DFT results

1. SnCo₈ (I4/mmm): r2SCAN states at Fermi level with spin-orbit coupling 0.56 per eV per atom